Computed values

Q: What does r²SCANh give for Cd2Zn3O5 [No. 160]?
A: The calculated minimum direct band gap is 0.931 eV.
In experiments on Cd0.4Zn0.6O (alloy, wurtzite, P63mc), the optical gap is 2.95 eV (direct, electrodeposited polycrystalline film, optical transmission).

Task: estimate the PBEsol result for Cu2GeS2Te [Imm2] (at 12 GPa).
Answer: mean atomic volume 18 Å3/atom